Computed values

When Si-doped antipolar orthorhombic HfO2 (Pbca, 12.5% cation substitution, dopants filling neighboring cation planes one after another, planes normal to the polar-phase b axis) (unstrained Hf28Si4O64 supercell) is calculated with r²SCAN (remark: not checked against measurements; the monoclinic phase is strongly distorted), the energy relative to the monoclinic phase is 141.2 meV per formula unit.